According to HSE06, with the vacuum from r2SCAN+rVV10, the (010) GaAlS3 surface [Cc] has an ionization energy of the lowest-energy surface (HSE06) of 6.71 eV and an electron affinity χ calculated with HSE06 of 3.25 eV. At the HSE06, with the vacuum from r2SCAN+rVV10 level, the (0001) YSI surface [R-3m] shows an ionization energy of the lowest-energy surface (HSE06) of 6.48 eV and an electron affinity χ calculated with HSE06 of 3.19 eV.